Y$_{2}$PdGa$_{10}$ (space group I4/mmm) was studied in r2SCAN meta-GGA, where its ω$_{p}$ equals 3.80 eV, its rms electron group velocity at E$_{F}$ equals 6.62 ×10⁵ m/s, its product of resistivity and mean free path equals 25.6 ×10⁻¹⁶ Ω m², its ω$_{p}$,min equals 2.02 eV, its ħω_p (max) equals 4.43 eV and its ρλ along the most favorable axis equals 19.6 ×10⁻¹⁶ Ω m².